Calculated properties

When atomic F adsorbed on W(110), with half a layer of O in threefold hollows (2×1) (coverage 0.88 per nm²) is calculated with rev-vdW-DF2, the shortest interfacial F-W bond, adsorbate F to substrate W is 2.09 Å.